We ran r²SCAN+rVV10 on the (110) surface of cubic barium chloride (terminated by BaCl<sub>2</sub> over BaCl<sub>2</sub>) and found that its vertical relaxation of surface barium (negative towards the centre of the slab) is -0.20 angstrom and its vertical relaxation of surface chlorine (negative towards the centre of the slab) is 0.04 angstrom.